AlRu [#221], atomic site-swapping disorder, Bragg–Williams order parameter 0.51, with 1 for perfect order and 0 for complete disorder, initialized ferromagnetically by r2SCAN on PBEsol geometries (remark: some moments ended antiparallel, which may not be the lowest order; this functional tends to overestimate metals' moments; relaxed without spin) → mean absolute local magnetic moment 0.06 μB, largest local magnetic moment magnitude 1.53 μB
AlNi [#221], V randomly substituted for Al, defect site fraction 2.8/100 overall, 6% on Al sites, spin-polarized with FM initial guess by LDA on PBEsol geometries → mean absolute local magnetic moment 0.00 μB, largest local magnetic moment magnitude 0.55 μB
amorphous Cr3Si, melt-quenched, begun with parallel moments by PBEsol (remark: from only one cell; a learned potential made the glass) → mean local moment magnitude 0.01 μB, maximum atomic magnetic moment magnitude 0.31 μB
Cu [#225], Mo randomly substituted for Cu, concentration of 12.0 per 100 lattice sites, magnetic moments initialized parallel by LDA on PBEsol geometries (remark: relaxed without spin) → mean absolute local magnetic moment 0.00 μB, largest local magnetic moment magnitude 0.00 μB